Calculated properties

| Compound | Space group | System | Method | Result |
|---|---|---|---|---|
| trigonal Zn2Mn2Nb2O9 | P-3c1 | at 300 kelvin | r²SCAN+U | Λ_median of heat-carrying phonons 7.4 nm; median group velocity of heat-carrying phonons 2.7 km s⁻¹; median heat-carrier lifetime 2.5 ps |
| rhombohedral ordered Mg0.5Zn0.5TiO3 | R3 | - | r2SCAN | pressure coefficient of the highest-frequency mode 3.7 cm-1/GPa; Grüneisen parameter γi of the highest-wavenumber mode 0.96; γ_min for phonon modes with ω ≥ 50 cm-1 0.85; bulk modulus 183 GPa |